Calculated properties

According to DFT-PBEsol, WNi2Cu (space group P4/mmm) has a bulk modulus B_0 of 231 GPa.
According to WC, Zn₂ZrN₂ (space group P3̄m1) (at the lattice parameters of Mg₂ZrN₂) has a computed band gap E_g of 0.00 eV.